Calculations on YNi4B [P6/mmm] with RPBE (remark: not checked against measurements) yield a squared Drude plasma energy (along a) of 6.84 eV² and a squared Drude plasma energy (along c) of 21.0 eV².
With r2SCAN + SOC, we obtain for TaB [Cmcm] (remark: not checked against measurements) a squared Drude plasma energy (along a) of 15.6 eV², a squared Drude plasma energy (along b) of 23.7 eV² and a squared Drude plasma energy (along c) of 23.4 eV².
Calculations on Li [Im-3m] with RPBE (remark: not checked against measurements) yield a squared Drude plasma energy of 44.3 eV².
Calculations on L11 PtCu with r2SCAN + SOC (remark: not checked against measurements) yield a squared Drude plasma energy (along a) of 54.4 eV² and a squared Drude plasma energy (along c) of 19.8 eV².
With DFT-PBEsol, we obtain for orthorhombic ScRuSi (remark: not checked against measurements) a squared Drude plasma energy (along a) of 5.95 eV², a squared Drude plasma energy (along b) of 15.6 eV² and a squared Drude plasma energy (along c) of 10.4 eV².
Calculations on Al6Re [Cmcm] with r2SCAN + SOC (remark: not checked against measurements) yield a squared Drude plasma energy (along a) of 5.95 eV², a squared Drude plasma energy (along b) of 11.5 eV² and a squared Drude plasma energy (along c) of 12.3 eV².
Calculations on LiIr [P-6m2] with r2SCAN + SOC (remark: not checked against measurements) yield a squared Drude plasma energy (along a) of 47.6 eV² and a squared Drude plasma energy (along c) of 0.369 eV².
With DFT-PBEsol, we obtain for Laves phase Mg2Cu3Si (remark: not checked against measurements) a squared Drude plasma energy (along a) of 20.7 eV² and a squared Drude plasma energy (along c) of 45.0 eV².
With RPBE, we obtain for Nb2AlC MAX phase [P63/mmc] (remark: not checked against measurements) a squared Drude plasma energy (along a) of 26.8 eV² and a squared Drude plasma energy (along c) of 6.07 eV².
Calculations on body-centered cubic Nb with RPBE (remark: not checked against measurements) yield a squared Drude plasma energy of 79.5 eV².
Calculations on Au3In [Pmmn] (axes labelled so that a is shorter than b) with DFT-r2SCAN (remark: not checked against measurements) yield a squared Drude plasma energy (along a) of 82.1 eV², a squared Drude plasma energy (along b) of 67.3 eV² and a squared Drude plasma energy (along c) of 59.3 eV².
With DFT-PBEsol, we obtain for D019 MoIr3 (remark: not checked against measurements) a squared Drude plasma energy (along a) of 30.0 eV² and a squared Drude plasma energy (along c) of 31.5 eV².